Simulation summary

Within rigid-ion Morse (force field), Ba1 Ca2 O5 Si1 (P-42m) (remark: doubtful: the cell and its end members may not have kept one structure) is found to have an enthalpy of mixing ΔH_mix from the P-43m end members Ba3SiO5 and Ca3SiO5 of 67.08 meV/atom.

Within TM, Ba2 Ca1 O5 Si1 (P-42m) (remark: doubtful: the cell and its end members may not have kept one structure) is found to have an enthalpy of mixing ΔH_mix from the P-43m end members Ba3SiO5 and Ca3SiO5 of 52.38 meV/atom.